DFT results

Formula; Case; Functional; Remark; Result
a-La₂Si₂O₇; reaction Si-O + HCl → Si-Cl + H-O of one molecule with one Si-O bond, scission of one typical 1.69 Å bond, first shell of attacked Si: 4 O, of departing O: 2 Si + 1 La, O-centered angles involving this bond 90° and 135°; r2SCAN on r2SCAN+rVV10 geometries; "the same calculation in r2SCAN+rVV10 missed its lab check on reaction energies; a learned potential made the glass; other bonds change too; the search is unsure in glasses with a metal; includes a lasting rearrangement of the glass"; net reaction energy E_rxn (reference: molecule in vacuum and empty glass matrix, negative values favorable) 3.03 eV
monolayer of WSe2; one impact of a neutral 25 eV H atom, incident along the normal, on a line that passes 0.51 Å from Se at the top and 1.48 Å from W 1.7 Å below the top, slab at 0 K, depths below the host's highest atom, negative above it; r2SCAN molecular dynamics; "the pseudopotentials make the closest collision's repulsion too low; one trajectory, not a mean"; instantaneous projectile kinetic energy (t = 15.5 fs) 23.33 eV